Calculated properties

Compound, Space group, System, Method, Remark, Result
Co₃PdSi₄, R3, under uniaxial strain of +1.5% in the [0001] direction, GGA-PBE, -, "density of states within about 0.2 eV of the Fermi level 0.442 states/eV per atom; energy relative to the unstrained cell 1.866 meV/atom; uniaxial stress, positive in tension 3.398 GPa"
SnSi11, P3m1, -, r²SCAN, -, volume 21.2 Å³/atom
GeTi₃O₈, Immm, -, GGA-PBEsol, -, density 4.680 g/cm³; mean distance to the nearest neighbour 1.922 Å; lattice constant a 5.881 Å; lattice constant b 6.439 Å; lattice constant c 6.451 Å; mean distance from the Ti site to its 6 nearest neighbours 1.956 Å
hcp Ni, P6₃/mmc, +3% biaxial strain parallel to (0001), revPBE, without LO-TO splitting, top optical phonon 308 cm-1
α-FeSO₄, -, -, GGA-PBE, -, longest distance from O to its first shell of neighbours 1.513 Å
ordered Ga₀.₅Sc₀.₅N, R3m, -, MS2, doubtful: the cell isn't fully relaxed, calculated band gap 2.07 eV
TiTaAlC, P-3m1, -, rev-vdW-DF2, -, density of states within about 0.2 eV of the Fermi level 0.268 states/eV per atom
ordered In₀.₇₅Ga₀.₂₅Te₀.₈₇₅S₀.₁₂₅, Amm2, under uniaxial strain of +1% in the [100] direction, GGA-PBEsol, -, calculated band gap 0.00 eV
CrS₂, Fd-3m, starting from the Fd-3m phase, SevenNet-l3i5 (machine-learned potential), doubtful: it includes the strain energy of another functional's geometry, energy relative to the octahedral (1T) structure 2.36 meV/atom
ordered GaP₀.₈Sb₀.₂, I-4m2, -, PET-OMAD-S (machine-learned potential), -, energy of formation -0.31 eV/atom
NbSiC2, P3m1, -, PET-OMat-S (machine-learned potential), -, lowest optical phonon at the zone centre (negative if imaginary) 24.29 cm⁻¹
In₂Ga₃AlAs₆, P3m1, -, GGA-PBEsol, -, density 5.170 g/cm³; mean distance to the nearest neighbour 2.494 Å; lattice constant a 4.089 Å; lattice constant c 20.30 Å; mean distance from the As site to its 4 nearest neighbours 2.517 Å